{"formula": "NH₂-covered Rh(211)", "case": "supercell area of 1.07 nm²", "xc": "r2SCAN+rVV10//rev-vdW-DF2", "remark": "the surface itself rearranges; at best metastable in rev-vdW-DF2; the slab's lower magnetic state isn't used", "mean formation energy per adsorbate (17.8 per nm², against NH3(g) and H2(g)) [eV]": 0.41}
{"formula": "adlayer of NiCp on Si-terminated NiSi2(111)", "case": "supercell area of 1.15 nm²", "xc": "optB88-vdW//rev-vdW-DF2", "remark": "not checked against measurements", "mean formation energy per adsorbate (0.9 per nm², against Ni(s), CH4(g) and H2(g)) [eV]": 4.64, "mean formation energy per adsorbate (1.7 per nm², against Ni(s), CH4(g) and H2(g)) [eV]": 4.59, "mean formation energy per adsorbate (2.6 per nm², against Ni(s), CH4(g) and H2(g)) [eV]": 4.55, "mean formation energy per adsorbate (3.5 per nm², against Ni(s), CH4(g) and H2(g)) [eV]": 4.86, "mean formation energy per adsorbate (5.2 per nm², against Ni(s), CH4(g) and H2(g)) [eV]": 5.76}
{"formula": "atomic nitrogen adsorbed as a layer on Al/Ir-terminated IrAl(110)", "case": "supercell area of 1.02 nm²", "xc": "rev-vdW-DF2", "remark": "not checked against measurements; the surface itself rearranges", "mean formation energy per adsorbate (5.9 per nm², against N2(g)) [eV]": 0.16, "mean formation energy per adsorbate (11.7 per nm², against N2(g)) [eV]": 0.31}
{"formula": "an adlayer of RuCp on Ru(10-11)", "case": "0.93 nm² cell", "xc": "rev-vdW-DF2", "remark": "not checked against measurements", "mean formation energy per adsorbate (1.1 per nm², against Ru(s), CH4(g) and H2(g)) [eV]": 4.29, "mean formation energy per adsorbate (2.2 per nm², against Ru(s), CH4(g) and H2(g)) [eV]": 4.35, "mean formation energy per adsorbate (3.2 per nm², against Ru(s), CH4(g) and H2(g)) [eV]": 4.43, "mean formation energy per adsorbate (4.3 per nm², against Ru(s), CH4(g) and H2(g)) [eV]": 5.03}
{"formula": "an adlayer of SiF on Si-terminated TiSi(210) (axes b < c < a)", "case": "0.97 nm² cell", "xc": "r2SCAN+rVV10//rev-vdW-DF2", "remark": "not checked against measurements; at best metastable in rev-vdW-DF2", "mean formation energy per adsorbate (14.4 per nm², against HF(g), SiH4(g) and H2(g)) [eV]": -1.15}
{"formula": "OH/RuAl(100) adlayer system with Al termination", "case": "supercell area of 1.07 nm²", "xc": "RPBE//rev-vdW-DF2", "remark": "not checked against measurements; at best metastable in rev-vdW-DF2; lies above a mixture of thinner and denser layers in rev-vdW-DF2", "mean formation energy per adsorbate (15.8 per nm², against H2O(g) and H2(g)) [eV]": -0.56}
{"formula": "Al(CH₃)/Al₃Ta(110) adlayer system with Al termination", "case": "supercell area of 1.4 nm²", "xc": "r2SCAN+rVV10//rev-vdW-DF2", "remark": "not checked against measurements; at best metastable in rev-vdW-DF2", "mean formation energy per adsorbate (12.9 per nm², against Al(s), CH4(g) and H2(g)) [eV]": 0.91}
{"formula": "an adlayer of CN on Pt(111)", "case": "1.29 nm² cell", "xc": "optB88-vdW//rev-vdW-DF2", "mean formation energy per adsorbate (0.8 per nm², against CH4(g), NH3(g) and H2(g)) [eV]": 2.63, "mean formation energy per adsorbate (3.1 per nm², against CH4(g), NH3(g) and H2(g)) [eV]": 2.74, "mean formation energy per adsorbate (4.7 per nm², against CH4(g), NH3(g) and H2(g)) [eV]": 2.77, "mean formation energy per adsorbate (6.2 per nm², against CH4(g), NH3(g) and H2(g)) [eV]": 2.84, "mean formation energy per adsorbate (7.8 per nm², against CH4(g), NH3(g) and H2(g)) [eV]": 2.93, "mean formation energy per adsorbate (9.3 per nm², against CH4(g), NH3(g) and H2(g)) [eV]": 3.01}